With HSE06+D3(BJ), we obtain for C3H3IO2 (Cmce) (at 1.5 GPa) a calculated energy band gap of 3.41 eV.